Relaxed structures from a DFT study of interstitial H in amorphous In-Si-Zn oxide (In:Si:Zn = 3:1:2)

They can include metastable forms and reference structures, such as a clean host or a free molecule. Learned potentials proposed many of the starting structures, and made any amorphous part.

A periodic cell (HIn30O85Si10Zn20, charge -1), relaxed in r2SCAN:
146
Lattice="12.2316 0 0 0 12.2316 0 0 0 12.2316" pbc="T T T"
O 5.531 3.375 0.187
Zn 7.224 9.94 0.176
Zn 11 1.412 0.259
O 10.596 3.384 0.31
Zn 3.785 4.488 0.279
Si 11.65 4.567 0.414
Zn 8.65 6.778 0.371
O 11.457 11.634 0.36
Zn 8.002 0.648 0.536
O 7.942 4.95 0.463
O 3.838 8.96 0.501
O 4.83 6.241 0.695
O 10.808 9.098 0.702
O 2.932 2.688 0.782
O 1.171 7.304 0.761
O 10.939 5.89 1.044
O 0.71 1.488 1.086
In 4.81 1.546 1.122
O 0.766 4.17 1.227
Zn 0.735 10.989 1.436
O 6.4 0.227 1.454
O 9.482 1.314 1.56
Si 1.536 2.799 1.636
Zn 9.124 3.289 1.722
O 3.631 11.781 1.715
In 6.309 4.749 1.757
O 6.25 9.512 1.901
O 8.988 7.448 2.329
Si 1.092 7.869 2.277
O 1.618 9.419 2.309
In 4.064 9.766 2.449
O 4.18 4.542 2.477
O 8.861 10.703 2.64
In 4.208 6.574 2.744
O 7.451 3.358 2.77
In 10.268 9.195 2.869
O 11.872 7.694 3.025
Zn 7.213 8.071 2.98
O 11.596 10.912 3.002
O 2.09 6.922 3.14
In 9.972 0.115 3.249
O 1.841 2.887 3.204
In 10.338 6.114 3.247
In 6.893 11.145 3.159
O 4.688 1.875 3.337
O 10.282 4.035 3.281
O 6.386 6.277 3.284
In 3.527 0.222 3.853
O 4.252 8.267 3.886
O 11.113 1.643 4.017
O 4.982 10.989 4.105
O 7.906 0.546 4.215
In 3.544 3.695 4.25
O 1.569 0.249 4.253
In 6.618 2.244 4.259
Zn 0.735 10.729 4.297
Zn 0.798 1.97 4.603
Si 10.58 3.072 4.587
O 7.105 9.262 4.563
O 9.959 8.922 4.913
O 2.411 9.85 4.942
Zn 6.593 5.524 5.053
In 2.137 7.78 5.071
O 5.459 3.864 5.191
O 3.433 5.744 5.182
O 9.887 6.039 5.308
O 11.899 3.558 5.427
O 9.238 2.844 5.507
In 5.27 9.221 5.511
Zn 8.525 9.935 5.738
O 2.388 2.76 5.806
O 10.055 11.707 5.787
O 3.745 0.464 6.082
O 5.724 6.999 6.099
O 0.245 10.554 6.203
In 8.447 0.75 6.327
O 0.582 7.288 6.324
In 10.741 7.661 6.343
O 6.502 1.688 6.379
Zn 9.123 4.62 6.428
Si 4.231 6.371 6.447
Si 2.89 1.638 6.837
O 3.425 7.741 6.801
In 2.401 10.803 6.778
Si 11.051 10.931 6.821
O 7.303 11.107 6.775
Zn 5.541 12.144 6.786
O 7.267 4.926 6.924
O 4.516 10.308 7.118
In 5.663 3.462 7.31
Zn 0.011 3.949 7.277
O 1.61 0.692 7.355
O 10.278 9.633 7.429
O 4.499 5.368 7.716
O 10.401 4.383 7.902
O 3.756 2.31 8.012
O 11.421 11.887 8.114
O 11.938 2.223 8.218
In 6.672 6.614 8.195
O 8.828 1.237 8.332
O 8.623 7.225 8.256
Si 0.331 0.784 8.444
In 0.982 7.142 8.434
O 11.172 7.302 8.474
O 5.803 8.442 8.626
Zn 3.833 8.731 8.572
O 2.117 9.791 8.579
O 5.657 0.135 8.793
O 0.961 4.836 8.762
H 2.601 6.745 8.753
In 6.37 10.396 8.904
Zn 7.088 1.395 9.234
In 10.082 2.7 9.255
In 9.826 5.813 9.301
In 9.642 8.781 9.307
O 5.966 2.989 9.36
O 8.351 10.372 9.429
Zn 4.524 1.537 9.646
Zn 3.996 5.821 9.643
O 1.046 0.192 9.764
O 8.789 4.158 10.004
O 5.975 5.862 10.11
In 9.282 12.073 10.053
In 0.843 10.333 10.156
Si 1.278 4.363 10.293
O 3.788 7.707 10.323
O 10.73 1.21 10.543
O 0.821 8.236 10.505
O 10.91 10.173 10.513
O 1.202 2.808 10.578
O 2.719 4.957 10.845
In 6.941 4.117 10.942
O 9.84 7.199 10.897
O 7.865 1.193 10.963
O 5.727 10.209 11.023
O 12.221 5.104 11.155
O 3.949 0.805 11.322
In 1.828 1.085 11.524
In 5.486 7.76 11.509
Zn 2.462 7.974 11.689
In 11.646 7.428 11.857
O 7.43 8.08 11.922
In 4.019 10.95 11.92
O 1.865 11.081 11.874
Si 10.482 10.457 12.113
O 8.932 10.954 12.073

A periodic cell (HIn30O85Si10Zn20, charge -1), relaxed in HSE06:
146
Lattice="12.2316 0 0 0 12.2316 0 0 0 12.2316" pbc="T T T"
Zn 7.214 9.93 0.139
O 5.54 3.376 0.189
Zn 11.004 1.415 0.257
Zn 3.79 4.488 0.283
O 10.601 3.389 0.351
Si 11.66 4.566 0.425
O 7.892 4.99 0.44
Zn 8.639 6.794 0.369
O 11.462 11.628 0.354
Zn 8.017 0.631 0.535
O 3.847 8.976 0.475
O 4.8 6.244 0.712
O 10.817 9.102 0.708
O 2.952 2.689 0.788
O 1.173 7.312 0.769
O 0.729 1.495 1.063
In 4.82 1.547 1.115
O 10.961 5.891 1.053
O 0.783 4.169 1.219
Zn 0.728 10.982 1.435
O 6.42 0.273 1.487
O 9.494 1.297 1.571
Si 1.552 2.799 1.625
O 3.675 11.773 1.692
Zn 9.151 3.257 1.782
In 6.311 4.748 1.762
O 6.274 9.532 1.891
O 9.004 7.452 2.337
Si 1.093 7.881 2.282
O 1.612 9.427 2.303
In 4.118 9.767 2.408
O 4.202 4.541 2.496
O 8.868 10.706 2.683
O 7.454 3.372 2.784
In 4.2 6.561 2.764
In 10.274 9.201 2.878
O 11.874 7.699 3.03
Zn 7.219 8.075 2.986
O 11.588 10.913 3.012
O 1.846 2.896 3.191
O 2.089 6.943 3.154
In 6.901 11.16 3.151
In 9.979 0.115 3.259
O 4.69 1.867 3.339
O 10.294 4.045 3.309
In 10.348 6.121 3.254
O 6.381 6.281 3.275
In 3.542 0.212 3.835
O 4.268 8.282 3.846
O 11.105 1.644 4.034
O 4.987 10.989 4.079
O 1.587 0.246 4.189
O 7.904 0.555 4.224
In 3.554 3.68 4.245
In 6.614 2.239 4.252
Zn 0.744 10.736 4.301
Zn 0.806 1.962 4.576
Si 10.588 3.075 4.609
O 7.095 9.269 4.562
O 9.962 8.92 4.918
Zn 6.564 5.525 5.049
O 2.393 9.822 4.966
In 2.118 7.771 5.084
O 5.461 3.853 5.191
O 3.441 5.741 5.168
O 9.901 6.049 5.309
O 11.907 3.551 5.44
O 9.249 2.854 5.525
In 5.256 9.22 5.478
Zn 8.523 9.95 5.718
O 2.403 2.738 5.781
O 10.038 11.696 5.807
O 3.719 0.433 6.081
O 5.707 7.003 6.098
O 0.253 10.595 6.208
In 8.434 0.744 6.333
O 0.572 7.282 6.333
In 10.75 7.666 6.334
O 6.498 1.69 6.371
Zn 9.119 4.633 6.433
Si 4.221 6.367 6.441
Si 2.889 1.627 6.826
O 3.406 7.723 6.795
In 2.413 10.8 6.779
Si 11.054 10.934 6.828
O 7.312 11.114 6.782
Zn 5.537 12.133 6.787
O 7.255 4.943 6.928
O 4.52 10.294 7.074
In 5.672 3.464 7.303
Zn 12.213 3.938 7.297
O 1.603 0.711 7.365
O 10.321 9.619 7.44
O 4.482 5.362 7.704
O 10.377 4.382 7.929
O 3.771 2.301 7.984
O 11.411 11.899 8.113
O 11.919 2.223 8.241
In 6.654 6.634 8.188
O 8.821 1.232 8.33
O 8.598 7.223 8.306
Si 0.322 0.789 8.448
In 0.941 7.092 8.439
O 11.146 7.27 8.465
O 5.796 8.459 8.613
Zn 3.827 8.731 8.564
O 2.163 9.863 8.607
O 5.659 0.117 8.786
O 0.961 4.833 8.772
H 2.573 6.822 8.757
In 6.39 10.393 8.908
Zn 7.084 1.39 9.235
In 10.056 2.691 9.253
In 9.789 5.808 9.321
In 9.66 8.772 9.305
O 5.972 2.988 9.351
O 8.369 10.358 9.425
Zn 4.526 1.528 9.625
Zn 3.989 5.811 9.631
O 1.019 0.194 9.771
O 8.782 4.144 10.028
O 5.965 5.861 10.088
In 9.281 12.06 10.051
In 0.851 10.336 10.156
Si 1.281 4.357 10.302
O 3.791 7.691 10.319
O 10.693 1.217 10.549
O 0.806 8.246 10.51
O 10.918 10.167 10.515
O 1.23 2.803 10.57
O 2.719 4.955 10.841
In 6.921 4.143 10.935
O 9.857 7.201 10.903
O 7.846 1.118 10.954
O 5.722 10.237 11.009
O 12.224 5.083 11.161
O 3.944 0.812 11.312
In 1.836 1.081 11.511
In 5.461 7.734 11.522
Zn 2.457 7.975 11.68
In 11.649 7.434 11.875
O 7.394 8.069 11.908
In 4.016 10.96 11.895
O 1.876 11.09 11.857
Si 10.49 10.451 12.11
O 8.941 10.935 12.079

A periodic cell (HIn30O85Si10Zn20, charge -1), relaxed in r2SCAN:
146
Lattice="12.2316 0 0 0 12.2316 0 0 0 12.2316" pbc="T T T"
Zn 10.895 1.498 0.183
O 5.57 3.299 0.243
O 10.598 3.451 0.248
Zn 3.822 4.382 0.339
Zn 7.198 9.912 0.26
O 11.275 11.753 0.327
Si 11.655 4.624 0.359
Zn 8.698 6.714 0.4
Zn 7.985 0.674 0.513
O 8.018 4.848 0.519
O 3.806 8.909 0.484
O 4.916 6.159 0.597
O 10.721 9.142 0.686
O 2.895 2.631 0.751
O 1.114 7.597 0.768
O 10.969 5.958 0.994
In 4.784 1.444 1.07
O 0.656 1.481 1.054
O 0.776 4.179 1.139
O 6.428 0.221 1.465
Zn 0.63 11.555 1.482
O 9.435 1.401 1.556
Si 1.5 2.795 1.591
O 3.693 11.759 1.649
Zn 9.1 3.365 1.729
In 6.32 4.744 1.776
O 6.246 9.496 1.975
O 8.969 7.43 2.362
Si 1.073 7.882 2.357
In 4.101 9.76 2.387
O 4.116 4.587 2.469
In 4.193 6.643 2.509
O 8.812 10.722 2.643
In 10.242 9.229 2.839
O 1.693 9.348 2.755
O 7.475 3.478 2.899
O 11.563 10.969 2.905
O 2.022 6.735 3.039
Zn 7.198 8.054 3.048
O 11.841 7.712 3.072
In 9.926 0.16 3.229
O 1.769 2.906 3.159
In 6.862 11.172 3.18
O 4.665 1.908 3.274
O 10.336 4.054 3.251
In 10.336 6.128 3.258
O 6.274 6.299 3.31
O 1.582 0.139 3.841
In 3.582 0.232 3.849
O 4.141 8.188 3.827
O 11.152 1.657 3.996
Zn 0.845 10.615 4.101
O 4.932 10.922 4.072
O 7.852 0.622 4.152
In 3.454 3.701 4.213
In 6.542 2.303 4.258
Zn 0.831 1.83 4.523
Si 10.66 3.108 4.568
O 6.927 9.123 4.681
O 9.838 8.919 4.868
In 2.199 7.603 4.957
Zn 6.296 5.655 5.12
O 5.301 3.917 5.211
O 10 6.037 5.326
O 11.993 3.602 5.365
O 9.336 2.883 5.52
O 3.112 5.729 5.529
In 5.019 9.267 5.536
O 2.76 9.517 5.563
O 10.006 11.763 5.605
O 2.401 2.572 5.686
Zn 8.387 9.907 5.684
O 0.09 10.481 5.858
O 3.953 0.459 5.972
In 8.463 0.823 6.255
In 10.725 7.723 6.313
O 6.545 1.771 6.364
Zn 9.106 4.664 6.394
O 5.308 7.014 6.397
O 0.631 7.602 6.351
Si 10.979 10.963 6.615
Si 2.953 1.473 6.745
O 7.358 11.23 6.653
O 7.21 5 6.837
Si 3.929 6.217 6.846
Zn 5.597 12.078 6.812
O 1.643 0.575 7.178
Zn 0.069 3.961 7.214
In 1.605 9.881 7.211
In 5.618 3.415 7.301
O 10.285 9.681 7.344
O 4.837 10.033 7.469
O 3.02 7.314 7.66
O 10.481 4.429 7.852
O 4.386 5.081 7.906
O 11.452 11.934 7.855
O 3.727 2.193 7.962
O 12.046 2.235 8.121
Si 0.405 0.758 8.248
In 6.73 6.551 8.248
O 8.664 7.246 8.171
O 8.852 1.272 8.288
O 11.193 7.32 8.439
In 1.018 7.1 8.454
O 1.125 4.968 8.75
O 5.705 0.121 8.8
Zn 4.085 8.637 8.773
In 6.359 10.355 9.04
In 10.169 2.718 9.143
Zn 7.11 1.403 9.158
O 6.025 8.261 9.182
In 9.673 8.828 9.242
H 3.45 10.969 9.197
In 9.854 5.841 9.269
O 8.39 10.439 9.31
O 5.945 2.951 9.354
O 1.052 0.201 9.629
Zn 4.524 1.506 9.614
Zn 4.213 5.503 9.838
O 3.23 10.248 9.807
O 8.859 4.153 9.933
In 9.237 12.141 10.04
In 0.929 10.339 10.104
O 6.156 5.672 10.155
Si 1.302 4.398 10.303
O 3.769 7.38 10.328
O 0.943 8.159 10.384
O 10.72 1.236 10.469
O 1.088 2.848 10.523
O 10.949 10.143 10.514
O 2.748 4.858 10.918
O 9.846 7.236 10.853
O 7.847 1.422 10.975
In 7.095 3.856 10.998
O 0.021 5.186 11.107
O 5.801 10.27 11.138
O 3.894 0.791 11.267
In 5.624 7.649 11.335
In 1.779 1.117 11.415
Zn 2.522 7.865 11.677
In 11.64 7.539 11.809
In 3.914 10.89 11.815
O 8.863 10.982 11.985
O 1.683 11.196 11.969
O 7.451 8.031 12.084
Si 10.43 10.497 12.077

A periodic cell (HIn30O85Si10Zn20, charge -1), relaxed in HSE06:
146
Lattice="12.2316 0 0 0 12.2316 0 0 0 12.2316" pbc="T T T"
Zn 10.875 1.516 0.127
O 5.563 3.293 0.233
O 11.242 11.759 0.235
O 10.586 3.465 0.26
Zn 3.806 4.365 0.338
Zn 7.173 9.874 0.277
Zn 7.994 0.681 0.437
Si 11.653 4.625 0.366
Zn 8.706 6.713 0.399
O 7.979 4.859 0.479
O 3.809 8.944 0.535
O 4.879 6.135 0.624
O 10.703 9.16 0.666
O 2.888 2.61 0.754
O 1.099 7.667 0.8
O 0.654 1.466 1.021
O 10.979 5.965 0.989
In 4.764 1.458 1.08
O 0.768 4.156 1.14
O 6.436 0.288 1.415
Zn 0.579 11.56 1.382
O 9.433 1.391 1.515
Si 1.49 2.771 1.585
Zn 9.1 3.356 1.739
O 3.747 11.733 1.698
In 6.309 4.747 1.756
O 6.345 9.549 2.071
O 8.971 7.439 2.365
Si 1.052 7.864 2.399
In 4.226 9.75 2.409
O 4.102 4.557 2.473
In 4.164 6.602 2.539
In 10.241 9.247 2.804
O 8.813 10.748 2.773
O 11.562 11.008 2.823
O 7.469 3.507 2.877
O 1.664 9.283 2.919
O 2.005 6.705 3.048
O 1.768 2.88 3.147
O 11.805 7.69 3.064
Zn 7.203 8.031 3.114
In 6.877 11.356 3.117
In 9.947 0.203 3.21
O 4.687 1.873 3.299
O 10.338 4.088 3.252
In 10.319 6.147 3.274
O 6.236 6.275 3.288
O 4.158 8.185 3.807
O 1.64 0.142 3.93
In 3.631 0.181 3.896
O 11.163 1.697 3.966
O 7.889 0.751 4.082
Zn 0.791 10.674 4.063
O 5.046 10.903 4.113
In 3.464 3.648 4.195
In 6.549 2.385 4.276
Zn 0.844 1.829 4.536
Si 10.677 3.138 4.561
O 9.9 8.955 4.828
In 2.23 7.655 4.928
O 6.944 8.701 4.928
Zn 6.248 5.738 5.145
O 5.282 3.953 5.209
O 10.028 6.077 5.338
O 12.012 3.612 5.36
O 9.36 2.927 5.512
O 3.064 5.778 5.552
In 5.073 9.224 5.596
Zn 8.357 9.836 5.585
O 10.071 11.831 5.579
O 2.443 2.558 5.686
O 2.885 9.458 5.689
O 0.106 10.484 5.843
O 3.975 0.431 5.999
In 8.475 0.837 6.186
In 10.786 7.768 6.268
O 6.577 1.827 6.355
Zn 9.099 4.705 6.388
O 0.675 7.686 6.363
O 7.364 11.267 6.378
O 5.243 6.987 6.498
Si 10.988 10.98 6.586
Si 2.975 1.458 6.751
O 7.191 5.037 6.841
Zn 5.626 12.017 6.819
Si 3.853 6.198 6.896
O 1.65 0.593 7.186
Zn 0.048 3.957 7.22
In 1.574 9.835 7.203
In 5.603 3.434 7.291
O 10.288 9.694 7.305
O 4.941 10.015 7.528
O 2.984 7.275 7.773
O 11.471 11.92 7.845
O 10.466 4.441 7.862
O 4.29 5.014 7.904
O 3.749 2.165 7.968
O 12.031 2.227 8.11
Si 0.404 0.758 8.241
O 8.872 1.255 8.223
In 6.704 6.583 8.242
O 8.629 7.246 8.235
O 11.171 7.322 8.397
In 0.981 7.097 8.487
O 5.763 0.111 8.785
O 1.097 4.974 8.769
Zn 4.088 8.618 8.81
Zn 7.139 1.439 9.071
In 10.14 2.716 9.1
In 9.669 8.836 9.195
In 6.326 10.349 9.175
O 8.374 10.45 9.245
H 3.461 10.941 9.198
O 5.958 2.952 9.334
In 9.833 5.848 9.274
O 6.018 8.252 9.269
O 1.037 0.199 9.626
Zn 4.568 1.472 9.611
Zn 4.151 5.496 9.806
O 3.246 10.236 9.821
O 8.85 4.148 9.922
In 9.228 12.139 9.985
O 6.115 5.647 10.122
In 0.926 10.331 10.059
Si 1.284 4.389 10.31
O 10.686 1.244 10.422
O 3.764 7.363 10.39
O 0.928 8.155 10.405
O 1.067 2.841 10.52
O 10.927 10.121 10.474
O 9.863 7.242 10.847
O 7.858 1.395 10.902
O 2.731 4.826 10.92
In 7.081 3.859 10.972
O 0.02 5.179 11.121
O 5.801 10.385 11.213
O 3.881 0.787 11.269
In 5.636 7.508 11.336
In 1.783 1.122 11.383
Zn 2.525 7.897 11.722
In 11.638 7.545 11.826
In 3.886 10.896 11.848
O 1.678 11.195 11.943
Si 10.403 10.491 12.024
O 8.837 10.955 11.959
O 7.401 7.999 12.122

A periodic cell (HIn30O85Si10Zn20, charge -1), relaxed in r2SCAN:
146
Lattice="12.2316 0 0 0 12.2316 0 0 0 12.2316" pbc="T T T"
O 3.865 9.027 0.003
Zn 7.148 10.207 0.123
Zn 8.145 0.775 0.334
Zn 10.954 1.452 0.267
O 5.535 3.413 0.282
O 10.597 3.43 0.281
Zn 3.798 4.452 0.36
Si 11.706 4.568 0.369
Zn 8.694 6.749 0.389
O 8.004 4.941 0.532
O 4.919 6.372 0.63
O 11.374 11.726 0.591
O 10.692 9.186 0.691
O 2.959 2.612 0.753
In 4.889 1.45 0.944
O 1.262 7.423 0.87
O 0.708 1.473 1.04
O 11.051 5.917 1.017
O 6.544 0.182 1.233
O 0.823 4.148 1.163
O 9.455 1.405 1.605
Si 1.564 2.766 1.582
O 6.216 9.629 1.743
O 3.767 11.944 1.71
Zn 9.146 3.364 1.777
In 6.307 4.845 1.782
In 4.001 9.924 1.848
Zn 0.679 11.527 1.823
O 8.948 7.447 2.289
O 4.052 4.716 2.432
Si 1.115 7.957 2.396
O 1.604 9.521 2.471
In 4.164 6.758 2.595
O 8.764 10.711 2.611
O 7.534 3.603 2.898
Zn 7.151 8.156 2.907
In 10.21 9.232 2.857
O 4.788 1.99 3.136
O 11.85 7.744 3.072
In 6.787 11.225 3.102
O 1.803 2.854 3.164
In 10.302 6.118 3.236
O 11.52 10.865 3.214
In 9.909 0.109 3.255
O 10.456 4.037 3.308
O 6.246 6.406 3.291
O 2.061 6.961 3.293
O 4.235 8.609 3.366
O 1.595 12.227 3.602
In 3.59 0.383 3.741
O 11.194 1.594 3.957
O 7.883 0.606 4.151
In 6.609 2.334 4.172
In 3.486 3.725 4.162
Zn 0.979 10.463 4.265
Zn 0.859 1.653 4.441
O 6.828 9.294 4.464
O 5.079 11.394 4.522
Si 10.736 3.03 4.593
O 9.648 8.916 4.854
O 5.343 3.959 5.137
Zn 6.291 5.733 5.113
O 9.659 6.065 5.213
O 2.851 1.99 5.307
In 1.698 7.345 5.317
In 4.877 9.194 5.253
O 2.499 9.312 5.404
O 9.361 2.799 5.483
O 12.065 3.408 5.471
Zn 8.287 10.011 5.545
O 2.863 5.434 5.561
O 10.012 11.746 5.672
O 4.955 7.019 5.95
O 0.438 11.028 6.057
O 6.444 1.706 6.233
In 8.44 0.828 6.274
Zn 9.097 4.59 6.33
O 0.053 7.056 6.449
In 10.275 7.71 6.383
Zn 5.521 12.125 6.51
Si 11.15 11.072 6.615
Si 3.797 6.146 6.711
O 7.3 11.173 6.691
O 3.462 12.124 6.686
Si 2.849 1.391 6.817
O 7.201 5.007 6.799
O 1.289 1.222 7.211
In 5.611 3.415 7.215
In 2.345 10.412 7.18
Zn 12.201 3.887 7.342
O 4.743 9.682 7.296
O 10.705 9.664 7.274
O 2.763 7.21 7.462
O 3.724 2.3 7.807
O 10.348 4.371 7.804
O 4.475 5.181 7.823
H 12.083 9.41 7.816
O 11.301 12.093 7.957
O 9.076 7.21 8.174
O 0.783 9.31 8.212
O 8.768 1.218 8.33
Si 0.235 0.967 8.436
In 7.204 6.139 8.544
In 0.721 7.049 8.528
O 5.693 0.1 8.649
O 11.756 2.382 8.561
Zn 3.95 8.511 8.615
In 6.416 10.324 8.603
O 1.24 4.824 8.729
O 6.619 8.128 9.089
O 5.969 2.96 9.239
O 8.443 10.371 9.164
In 10.439 5.907 9.256
O 2.948 10.192 9.288
Zn 7.074 1.258 9.355
Zn 4.517 1.551 9.443
In 9.808 2.802 9.372
O 0.999 0.166 9.61
In 9.743 11.854 9.584
Zn 4.216 5.478 9.74
O 8.697 4.587 9.781
In 8.634 8.515 9.946
O 3.878 7.389 10.125
In 0.92 10.259 10.185
Si 1.412 4.315 10.279
O 6.102 5.672 10.282
O 1.479 2.748 10.456
O 10.5 1.224 10.6
O 0.911 8.108 10.57
O 11.018 10.327 10.584
O 5.879 10.202 10.759
O 7.8 1.895 11.027
In 7.074 3.898 11.045
O 2.766 4.996 10.954
O 9.895 7.149 10.97
In 3.939 10.865 11.046
O 4.01 0.787 11.134
O 0.058 4.967 11.084
In 5.618 7.756 11.293
In 1.873 1.022 11.457
Zn 2.557 7.726 11.578
O 7.587 8.221 11.824
O 8.92 11.098 11.912
O 1.896 11.167 11.863
In 11.681 7.567 11.978
Si 10.473 10.598 12.135

A periodic cell (HIn30O85Si10Zn20, charge -1), relaxed in HSE06:
146
Lattice="12.2316 0 0 0 12.2316 0 0 0 12.2316" pbc="T T T"
Zn 7.156 10.164 0.095
Zn 10.934 1.464 0.248
Zn 8.12 0.764 0.343
O 5.535 3.417 0.296
O 10.61 3.438 0.31
Zn 3.802 4.458 0.36
Si 11.721 4.569 0.369
Zn 8.707 6.742 0.392
O 7.983 4.945 0.534
O 4.905 6.378 0.633
O 11.384 11.744 0.567
O 10.705 9.205 0.697
O 2.97 2.611 0.754
O 1.265 7.463 0.887
O 0.731 1.466 1.032
In 4.88 1.456 0.955
O 11.077 5.924 1.003
O 0.836 4.142 1.161
O 6.526 0.218 1.283
O 9.445 1.403 1.599
Si 1.577 2.763 1.576
O 6.237 9.647 1.74
O 3.764 11.944 1.728
Zn 9.144 3.362 1.797
In 6.301 4.844 1.786
In 4.053 9.94 1.825
Zn 0.63 11.616 1.869
O 8.963 7.451 2.295
O 4.053 4.733 2.448
Si 1.105 7.971 2.417
O 1.566 9.53 2.524
In 4.161 6.767 2.593
O 8.752 10.712 2.675
O 7.51 3.595 2.9
Zn 7.154 8.157 2.918
In 10.211 9.249 2.862
O 11.835 7.742 3.075
In 6.778 11.237 3.103
O 4.773 1.99 3.151
O 1.813 2.857 3.156
O 11.484 10.904 3.207
In 9.879 0.132 3.26
O 10.439 4.063 3.324
In 10.309 6.138 3.252
O 6.239 6.405 3.283
O 2.056 6.977 3.308
O 4.232 8.622 3.341
O 1.589 0.019 3.626
In 3.585 0.379 3.743
O 11.174 1.614 3.944
O 7.874 0.619 4.16
In 6.592 2.329 4.17
In 3.491 3.719 4.157
Zn 0.953 10.48 4.248
Zn 0.847 1.689 4.445
O 6.809 9.289 4.471
O 5.076 11.397 4.511
Si 10.725 3.041 4.593
O 9.66 8.91 4.855
O 5.335 3.952 5.144
Zn 6.261 5.732 5.116
O 9.686 6.074 5.225
In 4.862 9.192 5.247
O 2.854 1.988 5.307
In 1.716 7.344 5.327
O 2.541 9.288 5.443
O 9.362 2.81 5.491
O 12.058 3.405 5.466
Zn 8.283 10.009 5.52
O 2.847 5.426 5.561
O 10.013 11.757 5.679
O 4.925 7.008 5.94
O 0.424 10.986 6.05
O 6.445 1.71 6.227
In 8.432 0.826 6.272
Zn 9.098 4.602 6.335
O 0.067 7.091 6.442
In 10.289 7.715 6.384
Zn 5.531 12.113 6.521
Si 11.139 11.06 6.611
Si 3.781 6.128 6.709
O 7.322 11.177 6.693
O 3.454 12.105 6.677
Si 2.853 1.374 6.808
O 7.196 5.011 6.809
O 1.293 1.199 7.2
In 5.608 3.409 7.211
In 2.319 10.413 7.173
Zn 12.203 3.883 7.345
O 4.81 9.662 7.295
O 10.684 9.664 7.278
O 2.757 7.188 7.474
O 3.728 2.273 7.799
O 10.351 4.37 7.817
O 4.461 5.16 7.809
H 12.075 9.41 7.829
O 11.306 12.079 7.949
O 9.093 7.194 8.177
O 0.767 9.312 8.22
O 8.775 1.214 8.319
Si 0.239 0.955 8.422
O 11.757 2.363 8.545
In 0.702 7.041 8.53
In 7.229 6.12 8.556
Zn 3.951 8.505 8.591
In 6.442 10.312 8.597
O 5.71 0.083 8.65
O 1.243 4.802 8.729
O 6.657 8.102 9.089
O 5.976 2.953 9.218
O 2.945 10.184 9.246
O 8.448 10.369 9.206
Zn 7.086 1.262 9.346
In 9.812 2.803 9.331
In 10.452 5.91 9.265
Zn 4.534 1.537 9.434
O 0.987 0.162 9.602
In 9.759 11.851 9.567
Zn 4.213 5.482 9.723
O 8.711 4.571 9.79
In 8.637 8.498 9.94
O 3.892 7.396 10.124
In 0.918 10.261 10.176
Si 1.418 4.294 10.275
O 6.107 5.65 10.268
O 1.479 2.729 10.459
O 10.451 1.238 10.584
O 0.91 8.127 10.585
O 11.02 10.345 10.587
O 5.878 10.193 10.736
O 2.776 4.967 10.937
O 7.744 1.885 11.049
O 9.909 7.166 10.973
In 3.948 10.858 10.994
O 4.019 0.776 11.131
In 7.076 3.888 11.052
O 0.069 4.94 11.081
In 5.623 7.722 11.28
In 1.891 1.01 11.446
Zn 2.563 7.768 11.582
O 7.576 8.196 11.809
O 1.936 11.164 11.798
O 8.92 11.091 11.945
In 11.689 7.585 11.992
Si 10.477 10.61 12.135
O 3.887 9.05 12.226
